SiO2(101) (α-cristobalite, single SiOH: 4.9 nm⁻²), Si atom (in C4H12NO3Si; bonded to H, O and N, and to O of the surface) of the adsorbed product of the step O-SiH2(NEt2)* + O3 → O-SiH(NEt2)(OOOH)* (earlier: SiH2(NEt2)2 binds at O-H and loses NEt2 as HNEt2), areal coverage of 0.61 per square nanometer
functional: r²SCAN on r²SCAN+rVV10 geometries
remark: the product may have lower forms
Bader charge on Si in the ground state: 3.02 e
Q_Bader of Si (final state, incl. core-hole charge): 2.87 e
Bader electrons gained by the adsorbate upon core-hole creation (overestimates the charge transfer): 0.24

a-HfO2 with F coverage of 6.7 nm⁻², Si atom (bonded to 2 N and 2 C) of intact adsorbed SiMe2(NMe2)2, areal coverage of 0.84 per square nanometer
functional: r²SCAN on r²SCAN+rVV10 geometries
remark: one small patch, and a learned potential made the glass; the surface is metastable, as it has a lower form
Bader charge on Si in the ground state: 2.90 e
Q_Bader of Si (final state, incl. core-hole charge): 2.24 e
Bader electrons gained by the adsorbate upon core-hole creation (overestimates the charge transfer): 0.12